{"compound": "m-hafnium oxide", "system": "Li-Ba pair (Liᵢ–Ba(Hf))", "method": "PBE0", "remark": "the host may rearrange around Ba_Hf–Li_i(+1)", "metastable trap level Et − Ev (+1/0) [eV]": 1.82}